First-principles data

According to HSE06, FrBrCl3 (space group P1) has a calculated largest energy gap near the Fermi level of 3.964 eV and a calculated energy separation between the highest filled and lowest empty states of 3.964 eV.

At the r2SCAN level, Ni<sub>9</sub>PdCo<sub>3</sub>Fe<sub>3</sub> (space group Pm) shows a DOS within ~0.4 eV of E<sub>F</sub> of 0.778 states/eV per atom, a spin polarization ratio near the Fermi energy of -66.43 % and a largest on-site spin moment of 3.134 μ_B.

According to r2SCAN, a (1 1 0) slab of GaCo<sub>2</sub>Ge (space group Fm-3m) (thickness t = 8.1 Å) has a net spin moment of 0.3 μB per atom.

According to HSE06, InCdRbI<sub>4</sub>Br<sub>2</sub> (space group C2) has a formation energy per atom of -1.0 eV/atom.

At the MACE-MPA-0 (machine-learned potential) level, Co substituting for Pd (Co<sub>Pd</sub>) in Al<sub>2</sub>Pd (space group Fm-3m) (on 1 of 8 sublattice sites) shows a ΔE<sub>sub</sub> of 0.9 eV.

At the PET-OMAD-S (machine-learned potential) level, InAu<sub>2</sub>Zr<sub>3</sub> (space group P4/mmm) shows a bulk elastic modulus of 116 GPa.

According to HSE06, I substituting for Se (I<sub>Se</sub>) in a sheet of Ga<sub>2</sub>SeS (on 1 of 8 sublattice sites) has a lattice constant a of 3.708 angstrom, a b lattice parameter of 6.434 angstrom, a distance between the outermost atomic planes of 5.040 angstrom, an average distance from the dopant site to its 3 nearest neighbors of 2.946 angstrom and a relative change in area per atom of 1.424 %.

According to BEEF-vdW, ZrNbIr10 (space group C2/m) has a calculated VBM–CBM gap of 0.0 eV.

According to HSE06, Mn substituting for W (Mn<sub>W</sub>) (site 1 of 3) in ditungsten trinitride (space group Cm) (on 1 of 12 sublattice sites) has a DOS within ~0.4 eV of E<sub>F</sub> of 0.173 states/eV per atom.

At the SCAN level, a (11-20) slab of VBaAsO<sub>6</sub> (space group P312) (thickness t = 7.5 Å) shows a calculated min. direct gap of 2.041 eV.

According to PBEsol, Sn substituting for Te (Sn<sub>Te</sub>) in stannite ZnCu<sub>2</sub>GeTe<sub>4</sub> (on 1 of 16 sublattice sites) has a ΔE<sub>sub</sub> of 1.2 eV.

At the r2SCAN level, Ca<sub>3</sub>La<sub>6</sub>B<sub>2</sub>CSn<sub>3</sub> (space group C2/m) shows a formation energy per atom of -0.5 eV/atom.

According to r2SCAN, Pb substituting for Cr in CrN (space group I4/mmm) (1 in 16) has a DOS within ~0.4 eV of E<sub>F</sub> of 0.141 states/eV per atom, a spin polarization ratio near the Fermi energy of -12.51 %, a total magnetization of the cell of 2.79 μ_B and a largest on-site spin moment of 2.518 μ_B.

According to r2SCAN+SOC, a (1 0 0) slab of AuIrTi (space group C2/m) (thickness t = 17.4 Å) (remark: doubtful: it includes the strain energy of another functional's geometry) has a specific surface energy of 2.0 J m⁻².

According to r2SCAN, a F atom occupying a S lattice site in Pb3SSeTe (space group C2/m) (1 in every 6 substituted) has a calculated largest energy gap near the Fermi level of 0.564 eV and a calculated energy separation between the highest filled and lowest empty states of 0.000 eV.

According to r2SCAN, P substituting for Si in a sheet of SiC (2.78% P) has a conduction band minimum below the vacuum level of 2.6 eV.

According to LDA, Zn substituting for Ga (Zn<sub>Ga</sub>) in GaLiK<sub>2</sub>As<sub>2</sub> (space group Cmce) (on 1 of 4 sublattice sites) (remark: doubtful) has a total magnetization of the cell of 0.001 μ_B and a largest on-site spin moment of 0.000 μ_B.

According to HSE06, a (1 0 0) slab of Co<sub>2</sub>Fe<sub>8</sub>Si (space group C2/m) (thickness t = 6.9 Å) has a net spin moment of 2.5 μB per atom.

According to HSE06, a neutral Bi-on-Cu antisite (Bi<sub>Cu</sub>) in Y<sub>2</sub>CuGeBi (space group P6<sub>3</sub>/mmc) (pure-element reservoirs, 30-atom supercell) (remark: doubtful: it includes the strain energy of another functional's geometry) has an energy of formation of 2.1 eV.

According to PBEsol, a neutral Zn-on-Hg antisite in Cd2HgZnS4 (space group I-4) (32-atom cell, from the pure elements) has an energy of formation of -1.2 eV.

According to optB86b-vdW, the (010) surface of Pb3S2Se (space group C2/c) (6.3 Å film) has an E<sub>vac</sub> − E<sub>F</sub> of 4.5 eV.

According to HSE06, Hf substituting for Sc (Hf<sub>Sc</sub>) in Zn<sub>2</sub>Ag<sub>3</sub>Sc (space group P6<sub>3</sub>/mmc) (on 1 of 6 sublattice sites) has a DOS within ~0.4 eV of E<sub>F</sub> of 0.427 states/eV per atom.

According to PBEsol, Si substituting for In (Si<sub>In</sub>) (site 7 of 7) in In<sub>7</sub>NP<sub>3</sub>As<sub>3</sub> (space group Imm2) (on 1 of 14 sublattice sites) has a ΔE<sub>sub</sub> of 0.5 eV.

At the HSE06 level, KTe<sub>3</sub>O<sub>6</sub>F (space group R-3) shows a calculated largest energy gap near the Fermi level of 4.534 eV and a calculated energy separation between the highest filled and lowest empty states of 4.534 eV.